Simulation summary

1. ScVAu4 in P4/mmm: PET-OMat-S (machine-learned potential) (remark: without LO-TO splitting) highest Γ-point phonon frequency 229 1/cm